We ran DFT (r2SCAN) on the InGaO₃(101̄1) surface (R3̄) (outermost layer O, subsurface Ga) and found that its γ_surf is 1.36 J/m^2.